Simulation summary

ωB97M-V with measured sublimation enthalpies gives the reaction Rh(CH2CHCHCH2)Cp(g) + 2 HCHO(g) → Rh(s) + 9/2 C2H2(g) + 2 CO(g) + 3 H2(g) (remark: this method missed its lab check) a ΔH$_{rxn}$(298 K) of 8.07 eV.
CCSD(T) with measured sublimation enthalpies gives the reaction 3 [MoF5]2(g) → Mo(s) + 5 MoF6(g) a ΔH$_{rxn}$(298 K) of 2.92 eV.
CCSD(T) with measured sublimation enthalpies gives the reaction of Ru(CH$_{2}$CHCHCH$_{2}$)(CO)$_{3}$(g) with 3/4 CH$_{3}$CH(CH$_{3}$)OH(g) to form Ru(s), 3/4 CH$_{3}$C(CH$_{2}$)OH(g), 1/4 CH$_{2}$CHCHCH$_{2}$(g) and 3 CH$_{2}$CO(g) a ΔH$_{rxn}$(298 K) of 3.82 eV.